* MgGeTi2O6 (R3): DFT-PBEsol (remark: doubtful: it includes the strain energy of another functional's geometry) ΔH_mix relative to GeTiO3 (R-3) and MgTiO3 (R-3) 34.75 meV/atom